Simulation summary

At the PBEsol level, InAlO3 (space group R3c, rhombohedral) (-0.75% [1-100] uniaxial strain) shows an effective mass of electrons of 0.29 m_e.
According to PBE, KAgZrS3 (space group Cmcm) (remark: doubtful) has an effective mass of electrons of 0.81 m_e.
At the PBE level, Zr3N2O3 (space group Cmcm) shows an effective mass of electrons of 0.88 m_e.
According to PBE, MgGeO3 (space group C2/m, monoclinic) (under biaxial strain of +1.5% in the (001) plane) has an effective mass of electrons of 0.30 m_e.